Calculated properties

iodine-doped 2H-WS2 (P63/mmc) at a doping level of 3.7×10²⁰ atoms/cm³ (1% S-site substitution), layered bulk crystal, periodic neutral dopants, pristine r2SCAN+rVV10 cell, no SOC / LAK on r2SCAN+rVV10 geometries (remark: not checked against measurements) / theoretical host bandgap before doping: 1.193 eV
GaSb (F-43m) with In on 3.12% of the Ga sites (5.5×10²⁰ cm⁻³), periodic array of neutral dopants, at the undoped r2SCAN+rVV10 lattice, no spin-orbit coupling / LAK on r2SCAN geometries (remark: not checked against measurements) / theoretical host bandgap before doping: 0.762 eV / theoretical HOMO–LUMO gap of the doped supercell over the sampled k-points: 0.756 eV